DFT results

[PBE+D3(BJ)] TaInS2Se2 (Pm), Cd-on-In substitution (Cd_In), site fraction 1/4: cell length a = 5.866 Å, unit cell dimension b = 3.533 Å, unit-cell parameter c = 6.698 Å, doped-site bond distance d_avg, averaged over the 5 nearest neighbours = 2.691 Å, change in average atomic volume = -1.095 %
[DFT (PBEsol)] Mn2Ta (P63/mmc): cell length a = 4.747 Å, unit-cell parameter c = 7.792 Å, mass density = 12.70 g/cm^3, average nearest-neighbor distance = 2.475 Å, shortest interatomic distance = 2.298 Å; vs experiment: a = 4.87, c = 7.96 Å (C14)
[DFT (PBE)] AlGaNAs (Pmm2): cell length a = 3.533 Å, unit cell dimension b = 3.671 Å, unit-cell parameter c = 5.104 Å
[DFT (PBEsol)] LiNbO3 (C2/m): cell length a = 5.021 Å, unit cell dimension b = 9.616 Å, unit-cell parameter c = 5.037 Å, mass density = 4.128 g/cm^3, average nearest-neighbor distance = 1.969 Å, β angle of the conventional unit cell = 102.0 degrees; vs experiment: LiNbO3 (trigonal 3m, R3c): density 4.64 g/cm³ (single crystal)